At the DFT (PBEsol) level, 2H-SiC (P6<sub>3</sub>mc) (+1% biaxial strain parallel to (10-10), zero out-of-plane strain) shows a calculated minimum direct energy gap of 3.816 eV. Experiment gives unstrained SiC (cubic, F-43m) a smallest direct gap of 6.0 eV (300 K).